Crystal; System; Method; Remark; Rh 3d5/2 core-level binding energy relative to E_F (calibrated against one experimental peak) [eV]; Rh 3d5/2 binding energy shift relative to the substrate peak [eV]; Rh 3d5/2 initial-state shift vs. the substrate line [eV]; Final-state component of the Rh 3d5/2 CLS (referenced to the substrate line) [eV]
Rh(111) (clean surface); "surface Rh atom (bonded to 9 Rh, and to Si of the adsorbate; 0.1 Å above the adsorbate-free surface's top heavy atom; one of 2 alike) beside reacted SiH2 (split into SiH (on Rh) and H (on Rh)), surface coverage 1.01 nm⁻²"; r²SCAN ΔSCF on r²SCAN+rVV10 geometries; "its lab check passed, but had no case like this; other products may be lower"; 306.96; -0.26; -0.45; 0.19